Calculated properties

[DD-PBE0 on HSE06 geometries] baddeleyite-type HfO₂, Mg_Hf–F_O complex, charge 0, spin 1/2, on the O site with 3 Hf at a mean 2.08 Å, about C1 symmetry, nucleus: F with 1 Mg at 2.07 Å and 2 Hf at 2.14 to 2.23 Å, part of the defect, 2.72 Å from the atom with the most spin (remark: this charge is never the stable one): ¹⁹F isotropic hfc constant = 4.54 MHz, axial component b of the fluorine-19 hyperfine interaction (A∥ = a_iso + 2b) = 6.79 MHz, net spin within the atom's Voronoi cell = 0.002 electrons
[r2SCAN+rVV10] (0001)-oriented α-Al₂O₃ with a hydroxylated surface (15.3 bridging OH sites/nm²), band of the symmetric C-H stretch of CH2 bonded to C and Si (one mode per cell) at the reacting site after the step O-H* + Si(nPr)Cl3 → O-Si(nPr)Cl2* + HCl, 1.4 nm² cell (remark: the product may have lower forms): ⟨d⟩ of the stretching bonds = 1.097 angstrom, bond-parallel Cartesian force constant k_∥ between the two bonded atoms = 29.1 eV/Å²
[r2SCAN+rVV10] β-Si₃N₄(101̄0) bearing 4.5 NH₂ and 4.5 NH per nm², following the adsorption of 4.5 HF per nm², 1.32 nm² cell: vacuum level offset between the modified and unmodified surfaces (modified minus unmodified), referenced to the bulk-like region of the slab = 0.28 eV
[r2SCAN with a full core hole] amorphous In-Ga-O with In:Ga = 3:1, O atom (neighbours In at 2.14 Å (which has 5 O), In at 2.21 Å (5 O), In at 2.27 Å (5 O), In at 2.31 Å (6 O)), defect-free, quenched sample 6, 1 eV broadening, energy scale calibrated to ZnO's measured peak (remark: not checked against measurements; a learned potential made the glass): O K-edge absorption cross section at the 1st of 2 peaks = 1.21 Mb, cross section at the 2nd of 2 maxima in the O K-edge NEXAFS = 0.73 Mb
[r2SCAN] O vacancy with added 2 H near the interface of SiO2 on Si(001) (model 2), 5.2 Å into the amorphous SiO2 from interface 1 (remark: one site in one model; not checked against measurements): binding energy of 2 H relative to free atoms (positive = bound), in charge state 0 before and after = 6.05 eV, binding energy relative to 2 atomic H (positive if bound), E_F = 0 at the Si VBM = 6.05 eV, E_bind (positive = bound) referenced to 2 H atoms in vacuum, E_F = (E_VBM + E_CBM)/2 of Si = 6.05 eV, dissociation energy into 2 free H atoms, Fermi level at the CBM of Si = 6.05 eV
[RPBE//rev-vdW-DF2] reaction ZrBr4(g) + 13/6 [AlCl3]2(g) + 13/2 H2(g) → ZrAl3(s) + 4/3 AlBr3(g) + 13 HCl(g) (remark: this method missed its lab check, putting depositions too far uphill): E_elec(products) − E_elec(reactants) = 14.24 eV, Gibbs free energy change at 200 °C for gaseous reactants and products each at 1 bar = 10.89 eV, Gibbs free energy change at 300 °C for gaseous reactants and products each at 1 bar = 10.20 eV, Gibbs free energy change at 400 °C for gaseous reactants and products each at 1 bar = 9.53 eV
[HSE06] monoclinic ZrO2 (P21/c), Nb on Zr's site next to Sc on Zr's site, charge +1, spin 1/2, about C1 symmetry, nucleus: O with 2 Zr at 2.05 Å and 1 Sc at 2.14 Å, 2.7 Å from the atom with the most spin (remark: a lower, rearranged state exists): ¹⁷O isotropic hyperfine coupling constant = -6.95 MHz, anisotropic part b of the ¹⁷O hyperfine interaction (A∥ = a_iso + 2b) = -7.65 MHz, nuclear quadrupole coupling constant of ¹⁷O = 0.90 MHz, electric field gradient asymmetry parameter = 0.49, net spin within the atom's Voronoi cell = 0.043 electrons, site-projected net spin of s character (PAW sphere) = 0.001 electrons
[r2SCAN] AlN (P63mc), ordered alloy with C on 1 of 8 Al sites, wurtzite structure, neutral Al7CN8 cell of symmetry Cm, in shear on (10-10) along [-12-10], other stresses relaxed (remark: the cell distorts with no load, and only one orientation of that was followed): net magnetic moment of the 16-atom cell under a shear strain of 17.5% = 1 μB, net magnetic moment of the 16-atom cell under a shear strain of 19% = 1 μB, net magnetic moment of the 16-atom cell under a shear strain of 21% = 1 μB, net magnetic moment of the 16-atom cell under a shear strain of 24.5% = 1 μB
[r2SCAN+rVV10//rev-vdW-DF2] surface reaction CH₃OH(ads) → CH₃(ads) + OH(ads) on CH₂CHCH₂-covered Ru(0001) (2.9 CH₂CHCH₂ per nm²), 1.02 nm² cell (remark: not checked against measurements): ΔE_r (each adsorbed species calculated separately) = -1.21 eV
[RPBE on rescaled r2SCAN geometries] Nb₄N₃ (I4/mmm), O interstitial migration, at rest O takes a site of N and pushes that atom out (remark: not checked against measurements; the lowest interstitial has a host atom off its site, which may take a high barrier to reach; in the undisturbed crystal it would dissolve less, bind to vacancies more strongly and perhaps move faster; a lower path may have been missed; reaching this path from the most stable site may cost more): activation energy for migration in the (001) plane neglecting zero-point energy = 3.15 eV, ZPE-corrected (001) in-plane migration barrier (ZPE from r2SCAN) = 3.13 eV
[DD-PBE0 on HSE06 geometries] zinc-blende BN, C_N–Be_B complex, charge -1, spin 1/2, about C3v symmetry, nucleus: B with 4 N at 1.56 to 1.57 Å, 2.85 Å from the atom with the most spin, mean of 3 alike: a_iso(¹¹B) = -1.62 MHz, axial part b of the boron-11 hyperfine tensor (where A∥ = a + 2b) = 0.82 MHz, ¹¹B nuclear quadrupole coupling eQV_zz/h = -0.11 MHz, net spin within the atom's Voronoi cell = -0.001 electrons
[r2SCAN] H_i in the interfacial region of Al₂O₃ on Si(001), 0.0 Å into the amorphous Al2O3 from interface 2, the lower (001) face of Si against Al2O3, bonded to 1 Si at charge +1, bonded to 1 Si at charge -1, Fermi level at the VBM of Si, against H2 molecules (remark: one site in one model; its rebonding leaves an atom further out short of a bond; not checked against measurements): ΔE_f, charge state 0 = 1.22 eV